Calculated properties

HSE gives orthorhombic HCl a calculated band gap of 7.26 eV.
r2SCAN+rVV10 gives Ti₂TaAlC₂ (space group No. 194) a volume of 12.9 Å³/atom.